With r2SCAN+rVV10, we obtain for Ag<sub>2</sub>CdGeS<sub>4</sub> [Pmn2<sub>1</sub>] a lowest antisite pair formation energy of 0.20 eV.
With r²SCAN, we obtain for YRhGe2 [Immm] a lowest antisite pair formation energy of 1.76 eV.
With r²SCAN, we obtain for spinel CuInSnS<sub>4</sub> [Imma] a lowest antisite pair formation energy of 0.06 eV.
With DFT-LDA, we obtain for the Zr-Ir compound Zr<sub>2</sub>Ir [I4/mcm] (elements: metals) a lowest antisite pair formation energy of 2.45 eV.
Calculations on full-Heusler Fe<sub>2</sub>TiSi with r²SCAN yield a lowest antisite pair formation energy of 2.06 eV.
Calculations on copper indium gallium telluride (Cu<sub>2</sub>InGaTe<sub>4</sub>) [I-4] with r2SCAN+rVV10 yield a lowest antisite pair formation energy of 0.01 eV.
With r2SCAN+rVV10, we obtain for MgCdGe<sub>2</sub>P<sub>4</sub> [I-4] a lowest antisite pair formation energy of 0.02 eV.
With r2SCAN+rVV10, we obtain for HfAsTe [Immm] a lowest antisite pair formation energy of 0.99 eV.